Calculated properties

crystal & theory & remark & energy of a form that breaks surface bonds, relative to the lowest intact form [eV] \\
\hline
Ti_4 cluster on α-cristobalite SiO2(101) with 4.9 single silanols per nm² & r2SCAN+rVV10 & this method missed its lab check; reactions weren't searched for, so a lower one may exist & -5.12 \\
Pt_4 on clean tetragonal W2N(001) (β-Mo2N structure) & PBEsol & the surface is metastable, as it has a lower form; the same calculation in r2SCAN+rVV10 missed its lab check; reactions weren't searched for, so a lower one may exist & -0.84 \\
5-atom copper cluster adsorbed on the hydrogen-passivated 4H-SiC(0001) surface (one H per outermost Si) & r2SCAN+rVV10 & this method missed its lab check; reactions weren't searched for, so a lower one may exist & -1.38 \\
Ti_6 on Si(111):CH3, one CH3 per outermost Si atom & r2SCAN+rVV10 & this method missed its lab check; reactions weren't searched for, so a lower one may exist & -2.45 \\
5-atom Mo cluster on TiN(111) capped by 1 ML F occupying the N sites of the following layer & r2SCAN+rVV10 & an idealized termination; this method missed its lab check; reactions weren't searched for, so a lower one may exist & -3.34 \\
Mo cluster with 5 atoms on Al(111) & r2SCAN+rVV10 & this method missed its lab check; reactions weren't searched for, so a lower one may exist & -2.43 \\
2-atom rhodium cluster adsorbed on θ-TaN(0001) whose next N sites are all filled by NH & PBEsol & an idealized termination; the same calculation in r2SCAN+rVV10 missed its lab check; reactions weren't searched for, so a lower one may exist & -1.81 \\
a 4-atom Rh cluster on a free monolayer of MoS2, with one top S in 16 missing & r2SCAN+rVV10 & this method missed its lab check; reactions weren't searched for, so a lower one may exist & -0.92 \\
4-atom platinum cluster supported on the bare (10-10) surface of wurtzite ZnO & r2SCAN+rVV10 & this method missed its lab check; reactions weren't searched for, so a lower one may exist & -0.21 \\
6-atom copper cluster adsorbed on the hydrogen-passivated Si0.5Ge0.5(100)-(2×1) surface (one H on every dimer atom) & r2SCAN+rVV10 & this method missed its lab check; reactions weren't searched for, so a lower one may exist & -1.97 \\
W_2 cluster supported on a MoTe2 monolayer & r2SCAN+rVV10 & this method missed its lab check; reactions weren't searched for, so a lower one may exist & -7.16 \\
Ru3 adsorbed on single-layer 1T-SnS2 & r2SCAN+rVV10 & this method missed its lab check; reactions weren't searched for, so a lower one may exist & -4.92 \\
Ir_6 cluster on the clean α-MoO3(010) surface & r2SCAN+rVV10 & this method missed its lab check; reactions weren't searched for, so a lower one may exist & -0.02 \\
Cu_4 on Ru(0001)-(2×2)-O (0.25 ML, hcp sites) & r2SCAN+rVV10 & the slab's magnetism may be an artefact; this method missed its lab check; reactions weren't searched for, so a lower one may exist & -0.14 \\
Cu 6-atom cluster on dimerized Ge(100)-(2×1) carrying a single H on every dimer atom & r2SCAN+rVV10 & this method missed its lab check; reactions weren't searched for, so a lower one may exist & -2.14 \\
a 6-atom Co cluster on bare RuO2(110) & PBEsol & the slab's magnetism may be an artefact; the same calculation in r2SCAN+rVV10 missed its lab check; reactions weren't searched for, so a lower one may exist & -0.03 \\
adsorbed tantalum cluster of 3 atoms on clean GaN(10-10) & r2SCAN+rVV10 & this method missed its lab check; reactions weren't searched for, so a lower one may exist & -1.76 \\
Mo2 adsorbed on single-layer 1T-PtSe2 & r2SCAN+rVV10 & this method missed its lab check; reactions weren't searched for, so a lower one may exist & -3.51 \\
a 4-atom Ti cluster on bare TiC(100) & r2SCAN+rVV10 & this method missed its lab check; reactions weren't searched for, so a lower one may exist & -0.40 \\
Ta_3 cluster supported on a WS2 monolayer & r2SCAN+rVV10 & this method missed its lab check; reactions weren't searched for, so a lower one may exist & -3.99 \\
Pt_6 on clean monoclinic HfO2(-111) & r2SCAN+rVV10 & this method missed its lab check; reactions weren't searched for, so a lower one may exist & -0.45 \\
a 3-atom Ti cluster on monolayer WSe2 & r2SCAN+rVV10 & this method missed its lab check; reactions weren't searched for, so a lower one may exist & -3.32 \\
Co_3 on clean β-Mo2N(001) & PBEsol & the same calculation in r2SCAN+rVV10 missed its lab check; reactions weren't searched for, so a lower one may exist & -0.83 \\
Ta cluster with 3 atoms on Cu(111) & r2SCAN+rVV10 & this method missed its lab check; reactions weren't searched for, so a lower one may exist & -0.81 \\
W_6 cluster on β-Si3N4(10-10) with 4.5 NH2 and 4.5 NH groups per nm² & r2SCAN+rVV10 & this method missed its lab check; reactions weren't searched for, so a lower one may exist & -0.25 \\